{"compound": "amorphous SiO₂ with 4.1 OH/nm²", "system": "tetraisopropoxohafnium adsorbed, 1.45 nm² cell, gas at 10 Pa", "method": "transition-state theory on rev-vdW-DF2//r2SCAN+rVV10", "remark": "not checked against measurements; one patch of a glass that a learned potential made; the slab has a lower form", "log10 of the equilibrium fractional coverage by the intact molecule at 250 °C, ignoring reactions": -3.4}
{"compound": "clean (110) facet of W", "system": "acetylacetone (enol) adsorbed, 1.13 nm² cell, gas at 10 Pa", "method": "transition-state theory on rev-vdW-DF2//r2SCAN+rVV10", "remark": "this method missed its lab check on desorption", "log10 of the equilibrium fractional coverage by the intact molecule at 250 °C, ignoring reactions": 0.0}
{"compound": "amorphous Si₃N₄ surface with 4.3 NH₂ nm⁻² and 4.3 NH nm⁻²", "system": "tetraisopropoxohafnium adsorbed on a full inhibitor layer of acetic acid (bound by AcOH + NH2* → C2H3O2* + NH3; 4.3 per nm²), 1.16 nm² cell, gas at 10 Pa", "method": "transition-state theory on r2SCAN+rVV10", "remark": "not checked against measurements; crowded by its periodic images; one patch of a glass that a learned potential made; the slab has a lower form; with estimated vibrations", "log10 of the equilibrium fractional coverage by the intact molecule at 250 °C, ignoring reactions": -9.0}
{"compound": "bare Ru(0001)", "system": "RuO4 adsorbed on a full inhibitor layer of iodoethane (bound by EtI → C2H4* + I* + ½ H2; 2.5 per nm²), less one molecule per cell,, 1.57 nm² cell, gas at 10 Pa", "method": "transition-state theory on optB88-vdW//r2SCAN+rVV10", "remark": "not checked against measurements; with estimated vibrations", "log10 of the equilibrium fractional coverage by the intact molecule at 250 °C, ignoring reactions": 0.0}